According to HSE06-D3//r2SCAN+rVV10, SnCl2/α-cristobalite SiO2(101), single-silanol density 4.9 nm⁻² (not dissociated, surface concentration 0.61E14 cm-2) (remark: the same calculation in r2SCAN+rVV10 missed its lab check) has an E_slab+ads − E_slab − E_ads,free of -1.15 eV.